Calculated properties

Crystal & Space group & Theory & Result \\
\hline
tetragonal Ru$_{5}$AlGe$_{4}$ & P4/mmm & r2SCAN meta-GGA & unscreened intraband plasma energy 5.97 eV; smallest principal Drude plasma energy ħω_p 4.88 eV; lowest plasmon excitation energy 22.81 eV; absorptance averaged over the solar spectrum in the opaque limit 44 %; luminous transmittance of a 10 nm thick film 28 %; hyperbolic window width 0.00 eV \\
Na2MgMnF6 & P21/c & HSE06 hybrid DFT & calculated band gap 5.31 eV \\
AsTeSe2 & P1 & r2SCAN+rVV10 & linear pressure coefficient of E$_{g}$ 48.2 meV/GPa; calculated volumetric deformation potential of the energy gap -0.35 eV; modulus of hydrostatic compression 7.3 GPa \\
Y8Si11 & Imm2 & r2SCAN meta-GGA & number of electrons in occupied 4d states per Y atom 2.3; normalized first moment of the occupied Y 4d projected density of states about E$_{F}$ -2.41 eV; number of electrons in occupied 3p states per Si atom 2.9; normalized first moment of the occupied Si 3p projected density of states about E$_{F}$ -3.57 eV \\
Ag2Cr2RhS6 & C2/m & r2SCAN meta-GGA & number of electrons in occupied 3p states per S atom 4.6; normalized first moment of the occupied S 3p projected density of states about E$_{F}$ -3.24 eV \\
tetragonal Ba$_{4}$Sb$_{2}$N & I4/mmm & r2SCAN+rVV10 & number of electrons in occupied 2p states per N atom 4.5; normalized first moment of the occupied N 2p projected density of states about E$_{F}$ -1.43 eV \\
Sr2Pt2Cu & Immm & r2SCAN meta-GGA & mean atomic volume 22.7 A^3/atom \\
monoclinic Cs$_{2}$KTlF$_{6}$ & C2/m & r2SCAN meta-GGA & nearest-neighbour Tl–F distance 2.17 Å; nearest-neighbour K–F distance 2.54 Å; nearest-neighbour Cs–F distance 3.11 Å \\
tetragonal SrAl$_{2}$Te$_{4}$ & I422 & r2SCAN+rVV10 shifted to the HSE06 gap & calculated offset of the absorption onset above the band gap 0.95 eV; lowest photon energy with direct absorption coefficient α$_{dir}$ ≥ 10 μm⁻¹ 3.33 eV; α$_{direct}$ at λ = 589 nm 0.00 per μm; theoretical maximum power conversion efficiency of a 0.5 μm thick solar cell from direct absorption 3.2 % \\
tetragonal RuPt$_{6}$Zn & P4/mmm & r2SCAN meta-GGA & ratio of absorption cross-section to particle volume for a small sphere suspended in water at wavelengths of 400 to 700 nm 10 μm²/μm³; ratio of absorption cross-section to particle volume for a small sphere suspended in water at wavelengths of 700 to 1350 nm 3.0 μm²/μm³ \\
monoclinic B$_{6}$N$_{6}$H$_{10}$ & C2/c & r2SCAN+rVV10 & ⟨V$_{Bader}$⟩(B) 2.5 Å^3; ⟨V$_{Bader}$⟩(N) 17.8 Å^3; ⟨V$_{Bader}$⟩(H) 7.8 Å^3 \\
tetragonal TaNbWMn & P4mm & r2SCAN meta-GGA & ⟨V$_{Bader}$⟩(Ta) 14.9 Å^3; ⟨V$_{Bader}$⟩(Nb) 14.3 Å^3; ⟨V$_{Bader}$⟩(W) 18.8 Å^3; ⟨V$_{Bader}$⟩(Mn) 14.5 Å^3 \\
rhombohedral CaLaY$_{2}$In$_{4}$ & R-3m & r2SCAN meta-GGA & calcium 3d density of states at the Fermi energy per eV per calcium atom 0.32; lanthanum 5d density of states at the Fermi energy per eV per lanthanum atom 0.57; lanthanum 4f density of states at the Fermi energy per eV per lanthanum atom 0.099; yttrium 4d density of states at the Fermi energy per eV per yttrium atom 0.67; indium 5s density of states at the Fermi energy per eV per indium atom 0.054; indium 5p density of states at the Fermi energy per eV per indium atom 0.26 \\
As2 Ni4 Tm1 & P4$_2$/mnm & r2SCAN meta-GGA & formation energy -0.66 eV atom⁻¹ \\
rhombohedral Sc$_{3}$Ni$_{8}$Sn & R3m & r2SCAN meta-GGA & Fermi-level density of states 0.82 per eV per atom \\
tetragonal Ce$_{2}$NiGa$_{10}$ & I4/mmm & r2SCAN meta-GGA & number of electrons in occupied 4s states per Ga atom 1.0; normalized first moment of the occupied Ga 4s projected density of states about E$_{F}$ -7.07 eV; number of electrons in occupied 4p states per Ga atom 2.1; normalized first moment of the occupied Ga 4p projected density of states about E$_{F}$ -3.87 eV \\
orthorhombic Ba$_{3}$Cu$_{2}$O$_{5}$ & Immm & HSE06 hybrid DFT & calculated band gap 2.28 eV \\
tetragonal La$_{12}$MgIn$_{3}$ & P4/mmm & r2SCAN meta-GGA & lanthanum 5d density of states at the Fermi energy per eV per lanthanum atom 1.22; lanthanum 4f density of states at the Fermi energy per eV per lanthanum atom 0.12; indium 5s density of states at the Fermi energy per eV per indium atom 0.012; indium 5p density of states at the Fermi energy per eV per indium atom 0.51 \\
AgGaSnS4 & I-4 & r2SCAN+rVV10 shifted to the HSE06 gap & ordinary-ray index of refraction at a wavelength of 589 nm 2.66; refractive index at 589 nm for light polarized along c 2.61 \\
tetragonal Hf$_{4}$Fe$_{4}$Si$_{7}$ & I4/mmm & r2SCAN meta-GGA & second-order elastic constant C$_{11}$ 348 GPa; second-order elastic constant C$_{12}$ 96.6 GPa; second-order elastic constant C$_{13}$ 68.9 GPa; second-order elastic constant C$_{33}$ 364 GPa; second-order elastic constant C$_{44}$ 106 GPa; second-order elastic constant C$_{66}$ 136 GPa \\
tetragonal K$_{3}$Mn$_{2}$Cl$_{2}$F$_{5}$ & I4/mmm & r2SCAN+U & density of states effective mass for electrons 0.50 m_0; effective density of states at the conduction band edge at 300 K 8.9e+18 per cm³; gap to the next-higher conduction band in the same spin channel 0.85 eV; hole effective mass 13 m_0; valence-band density-of-states effective mass 13 m_0; valence-band effective DOS at 300 K 1.2e+21 per cm³ \\
rhombohedral ordered Na$_{0.5}$Li$_{0.5}$F & R-3m & r2SCAN meta-GGA & zz component of the Na electric-field-gradient tensor in its principal axis system -0.87 ×10²¹ V/m²; asymmetry parameter of the electric field gradient at Na 0.00; absolute value of the nuclear quadrupole coupling constant of sodium 2.19 MHz; highest zero-field quadrupole resonance frequency of the Na nuclei 1.09 MHz; zz component of the Li electric-field-gradient tensor in its principal axis system 0.085 ×10²¹ V/m²; asymmetry parameter of the electric field gradient at Li 0.00 \\
orthorhombic NbCr$_{2}$B$_{4}$ & Immm & r2SCAN meta-GGA & net spin moment 0.00 μB/atom \\
rhombohedral Mg$_{3}$Ni$_{5}$O$_{8}$ & R-3m & r2SCAN+U & magnetization 0.47 T \\
orthorhombic La$_{2}$Pt$_{6}$AlSi & Pmmn & r2SCAN meta-GGA & plasma frequency 3.33 eV; square root of the mean-square Fermi velocity 4.30 ×10⁵ m/s; resistivity–mean free path product (ρλ) 20.7 ×10⁻¹⁶ Ω m²; min. plasma freq. 2.80 eV; maximum plasma energy ħω_p 3.71 eV; resistivity–mean free path product along the best axis 16.4 ×10⁻¹⁶ Ω m² \\
Sr2CaAg2Al7 & R-3m & r2SCAN meta-GGA & bulk modulus B$_{0}$ 63 GPa \\
orthorhombic YBi$_{2}$RuO$_{8}$ & Cmmm & r2SCAN meta-GGA & bulk modulus B$_{0}$ 142 GPa \\
Y5AgZn4 & P4/mmm & r2SCAN meta-GGA & absorptive part ε$_{2}$ of the interband dielectric function averaged from 800 to 2500 nm 22 \\
orthorhombic Cs$_{3}$VS$_{4}$ & Pnma & r2SCAN+rVV10 & m$_{e}$*[100] 2.2 m_0; m$_{e}$*[010] 3.5 m_0; electron effective mass along c 3.7 m_0 \\
MgRuO4 & Pnc2 & r2SCAN meta-GGA & bulk resistivity times mean free path along the axis where the product is largest 95.8 ×10⁻¹⁶ Ω m² \\
triclinic RbKSnS$_{3}$ & P-1 & r2SCAN+rVV10 & zz component of the Rb electric-field-gradient tensor in its principal axis system -2.79 ×10²¹ V/m²; asymmetry parameter of the electric field gradient at Rb 0.86; absolute value of the nuclear quadrupole coupling constant of rubidium 8.99 MHz; highest zero-field quadrupole resonance frequency of the Rb nuclei 5.02 MHz; zz component of the K electric-field-gradient tensor in its principal axis system 0.87 ×10²¹ V/m²; asymmetry parameter of the electric field gradient at K 0.29 \\
rhombohedral Au$_{4}$AlP$_{10}$ & R3m & r2SCAN meta-GGA & ratio of absorption cross-section to particle volume for a small sphere suspended in water at wavelengths of 400 to 700 nm 5.6 μm²/μm³; ratio of absorption cross-section to particle volume for a small sphere suspended in water at wavelengths of 700 to 1350 nm 2.3 μm²/μm³ \\